Within r²SCAN, V5Mn4Ir (space group P4/mmm) (remark: may be wrong, to judge by measurements) is found to have a Curie temperature (Tc) of 2540 K, a magnetic ordering temperature in the mean-field approximation of 3640 K, a Curie–Weiss θ of -5990 K and a spin wave (SW) bandwidth WSW of 937 meV. KCeCoF₆ (space group P3̄1c, trigonal) was studied in r2SCAN+U, where its computed min. direct gap equals 2.28 eV. PdAu₂Zn₇ (space group P3m1, trigonal) was studied in r²SCAN, where its ε2^inter(0.5 eV) equals 122, its ε2^inter(0.75 eV) equals 72, its ε2^inter(1 eV) equals 51, its ε2^inter(1.25 eV) equals 32, its ε2^inter(1.5 eV) equals 15 and its ε2^inter(2 eV) equals 8.1. Within r²SCAN, IrAgIn4 (space group I4/mcm) is found to have a number of electrons in occupied 5p states per In atom of 2.0 and a band center ε_5p − EF of occupied In states of -3.60 eV. Within r²SCAN, Sr2GaSn (space group P21/m) is found to have a number of electrons in occupied 4s states per Ga atom of 1.5, a band center ε_4s − EF of occupied Ga states of -5.62 eV, a number of electrons in occupied 4p states per Ga atom of 2.8, a band center ε_4p − EF of occupied Ga states of -1.32 eV, a number of electrons in occupied 5s states per Sn atom of 1.5 and a band center ε_5s − EF of occupied Sn states of -6.97 eV. C₇H₇IO₃ (space group P2₁/c, monoclinic) was studied in r2SCAN+rVV10, where its average partial charge on carbon by Bader partitioning equals 0.40 e, its average partial charge on hydrogen by Bader partitioning equals 0.08 e, its average partial charge on oxygen by Bader partitioning equals -1.15 e and its average partial charge on iodine by Bader partitioning equals 0.05 e. Within r²SCAN, Tm₂Co₃Si₅ (space group C2/c, monoclinic) is found to have a bulk modulus of 155 GPa. Within r2SCAN + spin-orbit coupling, C10H5FN2 (space group P-1) is found to have an energy separation of the spin-split valence bands of 0.00 meV, a coefficient α of the SOC-induced valence-band spin splitting of 0.00 eV Å, a conduction-band spin splitting Δc of 0.00 meV and a conduction-band spin-splitting coefficient α of 0.00 eV Å.